DFT results

GGA-PBEsol gives Hf substituting for Bi (next to 2 Se and 4 Te) in Bi2Sb4Se2Te7 (P1) (1 in 4) (remark: doubtful) a substitution energy of -1.42 eV.
PBE+D3 gives tetragonal Te (P4/mmm) a density of states within about 0.4 eV of the Fermi level of 0.585 states/eV per atom.
GGA-PBE predicts that the (10-11) surface plane of rhombohedral GeP$_3$ (R-3m) (15.4 Å film) has a work function of 4.40 eV.
PET-MAD-S 1.6 (machine-learned potential) gives the (1 0 0) surface plane of tetragonal CuIn$_2$PS$_2$ (I-4m2) (4.0 Å film) a surface energy of 0.48 J/m2.
r²SCAN predicts that tetragonal HfSnSi$_2$O$_8$ (I-4) has an energy of formation of -2.88 eV/atom.
PBE0@PBE predicts that a two-dimensional (2D) nanosheet of Si$_3$H (with Cl for the outermost H) has a calculated smallest direct gap of 2.904 eV.
GGA-PBE gives the neutral point defect Ge$_{Sn}$ in trigonal SnSi$_3$CGe$_3$ (P3m1) (32-atom cell, from the pure elements) (remark: doubtful: it includes the strain energy of another functional's geometry) a defect formation energy of 0.23 eV.
PET-OMat-S (machine-learned potential) gives the (10-10) surface plane of hcp Pd (P6$_3$/mmc) (14.1 Å film) a surface energy of 1.28 J/m2. Experiment gives Pd (fcc, Fm-3m) a mean surface energy of 2.1 J/m².
LDA predicts that the (0 1 0) surface plane of MoPt2-type VNi$_2$ (3.5 Å film) has a density of states within about 0.2 eV of the Fermi level of 2.195 states/eV per atom.
PET-OMAD-S (machine-learned potential) gives tetragonal Li$_4$Cu$_3$AgS$_4$ (lithium copper silver sulfide) (I-42m) a bulk modulus of 70 GPa.
GGA-PBE gives the (1 1 0) surface plane of cubic CsO$_4$Cl (11.4 Å film) (remark: doubtful: the cells may differ in a second way, such as a distortion that only some of them made, so their differences needn't come from the stated change) an ionization energy of 6.75 eV.
GGA-PBE gives monoclinic Co$_5$Ni$_3$Ge$_5$Si$_3$ (Pm) a volume of 12.9 Å³/atom.